Q: What does rev-vdW-DF2 give for an ordered monolayer of the carboxylic acid C19H38O2 (R-COOH → RCOO* + H*, R = octadecyl, H* on a surface anion) on adsorbate-free Cu2O(111) (remark: not checked against measurements; a non-stoichiometric surface may be more stable; a small difference, which magnifies errors; at one density or more, not every molecule is bonded to the surface; at one density or more, protons moved, so the layer isn't quite the equation's product; at one density or more, includes a rearrangement of the surface)?
A: The energy change per molecule added on taking the packing density from 3.23 to 4.84 per nm² (negative if energy is released) is -2.5 eV.

Q: What does rev-vdW-DF2//r2SCAN+rVV10 give for the etch step (*N)2(*NH)Si(NH2) + HF(g) + NH3(g) → (*N)(*NH)SiF(NH2) + *NH + NH3(g) (HF breaking the Si-N back bond (to *N), with NH3 as the proton's relay) on β-Si3N4(0001) with 6.0 NH2 and 6.0 NH per nm² (1.50 nm² cell) (remark: r2SCAN+rVV10 missed its lab check on barriers)?
A: The reaction barrier with respect to the adsorbed reactant is 1.67 eV and the transition-state energy relative to the separated reactants is 0.51 eV.

Task: estimate the r2SCAN on r2SCAN+rVV10 geometries result for a surface Ir atom (bonded to 9 Ir, and to C of the adsorbate; 0.1 Å above the adsorbate-free surface's top heavy atom; one of 2 alike) beside intact adsorbed C2H2 on Ir(111) (clean surface) (adsorption density 0.98 nm⁻²).
Answer: Q_Bader of Ir (ground state) 0.07 e and QTAIM charge of Ir in the presence of the core hole, including the hole's charge -0.10 e

Q: What does HSE06 give for Zn incorporated on the Si sublattice (Zn_Si) in low quartz (SiO2) (charge -1, spin 1/2, about C2 symmetry, nucleus: O with 2 Si at 1.61 to 1.62 Å, 2.69 Å from the atom with the most spin, mean of 2 alike)?
A: The ¹⁷O HFC principal value A_ii (lowest in magnitude) is 0.81 MHz, the ¹⁷O A-tensor eigenvalue of intermediate magnitude is 0.86 MHz, the largest-magnitude principal value of the ¹⁷O hyperfine tensor is -3.05 MHz and the core correction A_1c to the ¹⁷O Fermi-contact hyperfine coupling is 0.94 MHz.

Task: estimate the scalar-relativistic LDA result for the Mo + I system (two neutral atoms in free space) (head-on impact, CM-frame energies, lowest electronic state obtained) (remark: not checked against measurements).
Answer: minimum interatomic separation R_min in a collision at 1000 eV 0.708 Å and minimum interatomic separation R_min in a collision at 3000 eV 0.508 Å

Q: What does transition-state theory on rev-vdW-DF2 with r2SCAN+rVV10's prefactor give for Rh_1 on clean ZrN(100) (remark: the same calculation in r2SCAN+rVV10 missed its lab check on barriers; the program warned about an electronic state)?
A: The per-path rate constant for hopping in the lowest-barrier direction at 25 °C is 0.0087 s⁻¹, the per-path rate constant for hopping in the lowest-barrier direction at 100 °C is 6.3 s⁻¹, the per-path rate constant for hopping in the lowest-barrier direction at 250 °C is 11000 s⁻¹ and the per-path rate constant for hopping in the lowest-barrier direction at 400 °C is 740000 s⁻¹.

Q: What does optB88-vdW//rev-vdW-DF2 give for the reaction CH2CH* → C2H2* + H* on Al-terminated Al3Ta(110) (remark: not checked against measurements)?
A: The reaction energy with each species adsorbed separately is 0.59 eV.

Task: estimate the scalar-relativistic r2SCAN result for the Ti + Sr system (two neutral atoms in free space) (ΔE = E_pair − ΣE_atom, lowest electronic state identified) (remark: not checked against measurements).
Answer: interaction energy ΔE_int at 0.25 Å 8859.0 eV, interaction energy ΔE_int at 0.3 Å 5834.2 eV, interaction energy ΔE_int at 0.35 Å 4039.1 eV, interaction energy ΔE_int at 0.4 Å 2768.7 eV, interaction energy ΔE_int at 0.45 Å 1962.4 eV and interaction energy ΔE_int at 0.5 Å 1439.6 eV

Task: estimate the LDA result for parallel-stacked bilayer H-MoTe2 (AbA BcB) (site order bottom to top, uppercase = anion, symmetric double-gate doping, T_el = 300 K, fixed ions) (remark: not checked against measurements).
Answer: carrier fraction in layer 1 (counted from the bottom) at 3×10¹³ cm⁻² hole doping 0.45, carrier fraction in layer 2 (counted from the bottom) at 3×10¹³ cm⁻² hole doping 0.55, carrier fraction in layer 1 (counted from the bottom) at 1×10¹³ cm⁻² hole doping 0.46, carrier fraction in layer 2 (counted from the bottom) at 1×10¹³ cm⁻² hole doping 0.54, carrier fraction in layer 1 (counted from the bottom) at 0.3×10¹³ cm⁻² hole doping 0.46 and carrier fraction in layer 2 (counted from the bottom) at 0.3×10¹³ cm⁻² hole doping 0.54

Task: estimate the HSE06 ΔSCF on r2SCAN geometries result for a Ga atom (with a share of the trapped electrons; neighbours O at 1.86, 1.88 and 1.90 Å; nearest metal Ga at 2.52 Å; 1.61 Å from the defect) at an O vacancy (charge 0; the missing O was bonded to 3 Ga; nearest metals Ga at 1.6 Å, Ga at 1.7 Å, Ga at 2.4 Å, Ga at 2.8 Å and Ga at 3.2 Å) in a-In–Ga–Zn–O with cation ratio In:Ga:Zn = 1:4:1 (remark: not checked against measurements; a learned potential made the glass).
Answer: XPS chemical shift ΔE_b of the Ga 2p level relative to its mean in the defect-free film -0.15 eV

Q: What does r2SCAN on r2SCAN+rVV10 geometries give for intact adsorbed iPrOH on Co(0001) (clean surface) (adsorption density 1.19 nm⁻²)?
A: The post-adsorption work function φ is 3.89 eV.

Q: What does r²SCAN give for wurtzite AlN with hafnium substituted on 6.25% of cation sites and a compensating cation-vacancy concentration of 2.08% of cation sites ((0001) thin film under -1% biaxial strain, one quasirandom Al44Hf3N48 supercell) (remark: not checked against measurements)?
A: The c-axis longitudinal speed of sound under open-circuit conditions is 9.84 km/s.

Q: What does optB88-vdW on rev-vdW-DF2 geometries give for an ordered monolayer of the thiol C8H18S (R-SH → RS* + H*, R = octyl, H* on a surface anion) on clean anatase TiO2(101) surface (molecules packed at 2.58 per nm², 1 to a cell) (remark: this kind of calculation missed its lab check; such changes were mostly too negative; protons moved, so the layer isn't quite the equation's product)?
A: The coating-induced work function change Δφ from the vacuum level shift under flat-band conditions is -1.30 eV.

Q: What does r2SCAN+rVV10 give for antiparallel bilayer HfS2 sliding from AbC AcB to AbC BaC stacking (anion sites in capitals, lowest plane first, at a biaxial strain of -2%) (remark: this method missed its lab check)?
A: The shear soliton width (Frenkel-Kontorova model) is 5.06 nm.

Task: estimate the ωB97M-V/SMD//B3LYP-D4 with no outer waters result for the equilibrium in water between reactants [MoOF3(OH)(H2O)]⁻ + HF and products [MoOF4(H2O)]⁻ + H2O (remark: not checked against measurements, and ωB97M-V/SMD's mean absolute error on binding constants is 8.1 log units).
Answer: log10(K_eq) at T = 25 °C 6.8 and standard Gibbs free energy of reaction at 25 °C -38.8 kJ/mol

Task: estimate the HSE06 result for CsCl-type MgRh [Pm-3m] (r2SCAN lattice parameters and atomic positions).
Answer: ⟨v_F⟩ 9.72 ×10⁵ m/s

Task: estimate the transition-state theory on HSE06-D3(BJ)//r2SCAN+rVV10 result for the reaction H2O(g) → OH* + H* (dissociative adsorption; OH goes to the Ga rest atom and H to the Ga adatom) at an adatom and the nearest rest atom (bare Ga and bare Ga) on Ga-adatom-stabilized clean GaN(0001)-(2×2) surface (1.05 nm² slab cell) (remark: r2SCAN+rVV10 missed its lab check on barriers).
Answer: log10 of the gas-surface reaction rate in s⁻¹ per free site at a reactant gas pressure of 1 Torr and 1100 °C 4.7, base-10 logarithm of the rate constant (s⁻¹) at 700 °C, with the adsorbed state as the initial state 9.7, base-10 logarithm of the rate constant (s⁻¹) at 900 °C, with the adsorbed state as the initial state 10.2 and base-10 logarithm of the rate constant (s⁻¹) at 1100 °C, with the adsorbed state as the initial state 10.6

Task: estimate the harmonic transition-state theory on RPBE//rev-vdW-DF2 result for the reaction MoO2Cl2* + H* → MoO2Cl* + HCl* on Mo/Si-terminated tetragonal MoSi2(110) (remark: probably too high; only an estimate, as no saddle converged).
Answer: log10 of the forward reaction rate per site in s⁻¹ at unit coverages and 200 °C 1.2, log10 of the forward reaction rate per site in s⁻¹ at unit coverages and 300 °C 3.7, log10 of the forward reaction rate per site in s⁻¹ at unit coverages and 400 °C 5.4 and log10 of the reverse rate constant in s⁻¹ at 300 °C, per site at unit coverages 11.6

Task: estimate the r²SCAN result for Cr on Hf's site in monoclinic HfO2 [P21/c] (net spin 2 μB at charge 0 and 3 μB at charge -1) (remark: the host also self-traps holes; from an extrapolated curve; such barriers missed their lab check, and real ones can be far lower).
Answer: classical thermal barrier for hole capture from the 1D configuration-coordinate model, starting charge state -1 0.03 eV

Task: estimate the r2SCAN+rVV10 result for the etch step *MoOF + *F → MoOF2(g) (the Mo is an adatom, and takes F from the terrace) on Mo(110) with a terrace F coverage of 8.0 nm⁻² (lateral cell area of 1.12 nm²) (remark: not checked against measurements; other bonds change too; the open-shell product is less sure).
Answer: ΔE_rxn including desorption of the products 4.65 eV, product desorption energy 4.03 eV and E_des (from the most stable adsorbed form found) 4.18 eV

Q: What does ωB97M-V/SMD//B3LYP-D4 give for TS3 (Si–N hydrolysis assisted by H3PO4, Si nitride model cluster Si(NH2)2(OH)-N(SiH3)2, aqueous phase) (3 further explicit waters, etchant at 1 mol/L, associative path; at this point: Si-O forms)?
A: The Si–N(leaving group) Wiberg bond index is 0.70, the IAO charge on the central Si atom is 1.78 e, the partial charge on the leaving nitrogen from intrinsic atomic orbital analysis is -1.33 e and the Wiberg bond order (WBO) of the forming silicon–oxygen bond is 0.09.

Q: What does r²SCAN give for an O atom (bonded to 1 In, 1 Ga and 1 Zn at 1.87 to 2.10 Å) in amorphous InGaZnO4 of low density (5.24 g/cm³) (defect-free, quenched sample 1) (remark: such values missed their lab check; a learned potential made the glass)?
A: The ¹⁷O C_Q is 4.90 MHz and the asymmetry η_Q of the quadrupole coupling tensor is 0.52.

Q: What does B2GP-PLYP-D3(BJ)//ωB97X-D3(BJ) give for the gas-phase dissociative electron attachment e⁻ + Si(SiMe3)Cl3 → Si(SiMe3)Cl2⁻ + Cl (remark: not checked against measurements)?
A: The thermodynamic threshold (T = 0 K) is 2.46 eV.

Task: estimate the PBE0-D3(BJ)/SMD//B3LYP-D4 result for the aqueous reaction H2O2 + SiH(SiH3)3 → H2O + Si(OH)(SiH3)3 (undissociated molecules at 1 mol/L in pure water, no explicit solvent) (remark: checked against only a few measurements).
Answer: free energy of reaction ΔG_r (T = 25 °C) -385.7 kJ/mol

Q: What does HSE06 on r2SCAN geometries give for an O atom (bonded to 1 In, 1 Ga and 1 Zn; 2.28 Å from the defect) at an O vacancy (charge +2; the missing O was bonded to 3 Ga; nearest metals Ga at 1.9 Å, Ga at 1.9 Å, Ga at 2.4 Å, Zn at 2.7 Å and Zn at 3.1 Å) in a-In–Ga–Zn–O with cation ratio In:Ga:Zn = 1:3:2 (remark: such values missed their lab check; a learned potential made the glass; the sign means little, as η is near 1)?
A: The ¹⁷O C_Q is 5.73 MHz.

Q: What does ωB97M-V//ωB97X-D3(BJ) give for gaseous NbI2 (name: niobium diiodide) (remark: not checked against measurements; probably a little low, as the bonds to iodine come out too short)?
A: The VEA is 1.79 eV and the VDE of the anion is 2.10 eV.

Q: What does r2SCAN+rVV10 give for Sc in place of Hf at the 180° domain wall on (010) in polar orthorhombic (Pca21) Hf0.5Zr0.5O2 (with the tetragonal pattern reversed and the polar layers in register, which is locally Pbca, cations ordered in planes that alternate along c, charge -1, defect at (0, 0, 0) of the non-polar parent's cell, one defect per 53 Å² of wall) (remark: not checked against measurements; uncorrected for its images' field, which can attract the wall)?
A: The defect–domain-wall binding energy (positive = attractive) is 0.019 eV and the abs(E_domain 1 − E_domain 2) of the defect is 0.000 eV.

Q: What does RPBE ΔSCF on r2SCAN+rVV10 geometries give for a Cl atom (in BCl2; bonded to B) of reacted BCl3 (split into BCl2 (on O and Ru) and Cl (on Ru)) on Ru(0001), with a quarter layer of O in hcp hollows (2×2) (coverage 0.99 per nm²) (remark: its lab check passed, but had no case like this; other products may be lower)?
A: The binding energy E_b of the chlorine 2p3/2 level with respect to the Fermi energy after calibration to one experimental line is 199.65 eV.

Q: What does LAK on r2SCAN geometries give for a Ga atom (neighbours O at 1.81, 1.88 and 1.90 Å; nearest metal Zn at 3.14 Å; 1.75 Å from the defect) with the most spin in its sphere at an O vacancy (charge +1; the missing O was bonded to 1 In and 2 Ga; nearest metals Ga at 1.8 Å, In at 2.0 Å, Ga at 2.2 Å, Zn at 3.4 Å and In at 3.6 Å) in a-In–Ga–Zn–O with cation ratio In:Ga:Zn = 2:1:1 (remark: not checked against measurements; a learned potential made the glass; the isotropic part lacks core polarization; this form is never the stable one in HSE06)?
A: The isotropic average Tr(A)/3 of the ⁶⁹Ga hyperfine tensor is 1805 MHz, the ⁶⁹Ga hyperfine tensor principal component with the smallest absolute value is 1732 MHz, the ⁶⁹Ga hyperfine coupling A_yy (intermediate-magnitude principal value) is 1734 MHz and the principal ⁶⁹Ga hyperfine coupling constant of largest magnitude is 1949 MHz.

Q: What does rev-vdW-DF2 give for CH3NH(ads) on TiSi(210) (Si-term., b < c < a) (remark: this method missed its lab check)?
A: The formation energy relative to CH4(g), NH3(g) and H2(g) is 0.14 eV.

Task: estimate the RPBE result for a single Ti adatom on the Si/Ti-terminated surface of the Mn5Si3-type Ti5Si3(0001) slab (unreconstructed surface, lowest-energy termination) (remark: not checked against measurements; uses lower magnetic states in which it wasn't relaxed).
Answer: effective formation energy (stoichiometric bulk reference, 300 °C) 0.12 eV

Task: estimate the HISS result for an O vacancy near the interface of amorphous Al2O3 on bixbyite In2O3(001) (5.2 Å into the amorphous Al2O3 from interface 1, at a site bonded to 3 Al, Fermi level at the VBM of bixbyite In2O3, against O2 molecules) (remark: one site in one model; not checked against measurements).
Answer: defect formation energy in charge state 0 7.31 eV